Simulation summary

formula & system & functional & remark & Ti 2p3/2 core ionization energy (relative to the vacuum level of the surface with no adsorbate, calibrated using one experimental peak) [eV] \\
\hline
bare anatase-phase TiO$_{2}$ (101) substrate & surface Ti atom (bonded to 5 O, and to O of the adsorbate; 0.7 Å below the adsorbate-free surface's top heavy atom) beside intact adsorbed H2O2, coverage 0.86 per nm² & HSE06 ΔSCF on r2SCAN+rVV10 geometries & its calibration, in a metal, may not carry over; less sure for a transition metal in a compound & 463.70 \\